First-principles data

Formula	System	Method	Remark	Deformation energy of the substrate [eV]	Molecular deformation energy on adsorption [eV]	Adsorbate-surface interaction energy E_int at the adsorbed geometry [eV]	Nonlocal correlation contribution to the adsorption energy (dispersion) [eV]
C2H6 adsorbed on amorphous SiO2 with 4.1 Si-CH3 per nm²	coverage 0.69 per nm², intact	r2SCAN+rVV10	one small patch, and a learned potential made the glass	0.00	0.00	-0.31	-0.21